First-principles data

According to DFT (LDA), a neutral Al interstitial in Ti3AlC [Cmcm] (30-atom cell, from the pure elements) (remark: doubtful: it includes the strain energy of another functional's geometry) has a formation enthalpy of 2.1 eV. At the optB88-vdW level, neutral antisite manganese on the sulfur sublattice (MnS) in manganese(II) fluorosulfate [P3̄] (relative to the pure elements, supercell of 33 atoms) (remark: doubtful: it includes the strain energy of another functional's geometry) shows a formation enthalpy of -0.1 eV. According to mBEEF, a neutral arsenic-site vacancy (VAs) (site 1 of 2) in Ga₄N₃As [Pm] (relative to the pure elements, supercell of 32 atoms) (remark: doubtful: it includes the strain energy of another functional's geometry) has a formation enthalpy of 0.1 eV. According to DFT-PBEsol, a neutral palladium-site vacancy (VPd) (12-fold site) in Pd₇AgSe₂ [I4/mmm] (relative to the pure elements, supercell of 30 atoms) has a formation enthalpy of 1.4 eV.